Calculated properties

BaSr3Ir8Cu2Sb6 [Fmm2]
functional: r2SCAN
mean separation ⟨d⟩ between barium and its 16 closest neighbors: 3.463 angstrom